compound; method; B–H bond length (reacting bond, second reactant) [angstrom]; BO_Mayer(B–H) of the reacting bond in reactant 2; Hirshfeld (stockholder) charge of boron in the second reactant [e]
gas-phase ligand exchange between PtH3F3 and BH3 to form PtH4F2 and BH2F; ωB97X-D3(BJ); 1.20; 0.98; 0.18